First-principles data

| Compound | Space group | System | observed | Theory | Remark | Result |
|---|---|---|---|---|---|---|
| Cs2GeF2Cl4 (100) | I4/mmm | film 10.5 angstroms in thickness | - | SevenNet-l3i5 (machine-learned potential) | - | surface energy σ 0.07 J/m2 |
| K2HOBr | P21/m | - | - | PBE0@PBE | - | calculated minimum direct band gap 6.060 eV |
| ZnCd3Ta2N6 | C2/m | - | - | DFT-HSE06 | doubtful: it includes the strain energy of another functional's geometry | E_mix (ref. Cd2TaN3 and Zn2TaN3, both C2/m) 11.72 meV/atom |
| Cs2TcBr6 (110) | Fm-3m | film 7.4 angstroms in thickness | - | DFT-r2SCAN | - | mean density of states in a window of roughly ±0.2 eV centred on EF 1.659 states/eV per atom |
| Ba2CuWO6 | I4/mmm | neutral O interstitial (O(i)), 30 atoms per supercell, pure elements as reference | - | DFT-PBEsol | - | defect formation enthalpy ΔHf 1.75 eV |
| Co3NiCu3 | Imm2 | (010) surface, 7.0 Å film | - | DFT-PBEsol | - | workfunction 4.77 eV |
| RuPdSb | F-43m | - | - | DFT-r2SCAN | - | unit cell dimension a 6.055 Å; calculated density 9.852 g/cc; mean nearest-neighbor separation 2.622 Å; average distance between Sb and its 8 nearest neighbours 2.622 Å |
| TlO3Cl | R3m | (11-20) surface, 6.0 Å film | - | DFT-HSE06 | - | surface energy σ 0.07 J/m2 |
| ZrCo4Ge6 | I-42m | - | - | DFT-PBEsol | - | mean density of states in a window of roughly ±0.4 eV centred on EF 0.564 states/eV per atom; Voigt–Reuss–Hill shear modulus 61.22 GPa; VRH-averaged elastic modulus E 162.4 GPa; stiffness matrix element C11 263.9 GPa; stiffness matrix element C12 83.96 GPa; stiffness matrix element C13 109.0 GPa |
| Nb2WS4Se2 | Cm | - | - | HSE06+D3(BJ) | doubtful: it includes the strain energy of another functional's geometry | ΔHf -1.04 eV per atom |
| scheelite-type ZrSiO4 | - | Br substituting for O (BrO), 1 in every 16 substituted | undoped ZrSiO4 (phase not stated): band gap = 6.5 eV (approximate) | DFT-HSE06 | - | calculated largest Eg near the Fermi energy 3.838 eV; calculated electronic gap between occupied and empty levels 1.043 eV; net spin magnetic moment per cell 1 μ_B; maximum local spin moment 0.535 μ_B |
| Cr2GaC MAX phase | - | - | - | HISS | - | mean density of states in a window of roughly ±0.4 eV centred on EF 0.295 states/eV per atom |
| Hf3Ti2Se9Te | P3m1 | V substituting for Hf (site 1 of 3), 1 in 9 | - | rVV10 | - | mean density of states in a window of roughly ±0.4 eV centred on EF 0.325 states/eV per atom; spin polarization around the Fermi energy 22.62 %; net spin magnetic moment per cell 1.304 μ_B; maximum local spin moment 1.452 μ_B |
| GaSF | Pnnm | two-dimensional structure, 4-layer | - | r²SCAN-L | - | EA 4.93 eV |
| Si4C3Ge | Pmc21 | (010) surface, 11.3 Å film | - | HSE12 | - | ionization potential (IP) 5.68 eV |
| Mn2FeNi | I-4m2 | - | - | DFT-r2SCAN | - | unit cell dimension a 3.636 Å; lattice parameter c 7.784 Å |
| ScAs3S6 | P2_1/m | - | - | HSE06+D3(BJ) | - | calculated largest Eg near the Fermi energy 1.269 eV; calculated electronic gap between occupied and empty levels 1.269 eV |
| SrRuRhP2 | I-4m2 | - | - | DFT-PBEsol | - | stiffness matrix element C33 93.96 GPa; stiffness matrix element C44 26.47 GPa; VRH Poisson's ratio 0.275; polycrystalline longitudinal sound velocity 5.010 km s⁻¹; transverse wave speed cT in a polycrystalline solid 2.790 km s⁻¹; Debye temperature (elastic) 353.3 K |
| Mg2Sc2Au3Zn | P-4m2 | neutral Au-on-Zn antisite, 32-atom cell | - | r²SCAN+SOC | - | mean density of states in a window of roughly ±0.4 eV centred on EF 0.463 states/eV per atom |
| Ir5InAl4 | P4/mmm | - | - | PET-MAD-S 1.6 (machine-learned potential) | - | softest optical mode frequency at q = 0 (negative if unstable) 52.18 cm-1 |
| Ag2GeS2Te (010) | Imm2 | film 5.9 angstroms in thickness | - | HISS | - | EA 4.23 eV |
| TiV2WN2 | Imm2 | - | - | SCAN+rVV10 | doubtful: it includes the strain energy of another functional's geometry | ΔHf -0.92 eV per atom |
| YFe2GeP | I4mm | As substituting for P, 1 in 5 | - | HSEsol | - | mean density of states in a window of roughly ±0.4 eV centred on EF 0.328 states/eV per atom |
| CuCoAl | P-62m | - | - | mBEEF | - | magnetic moment 0.32 μB per atom |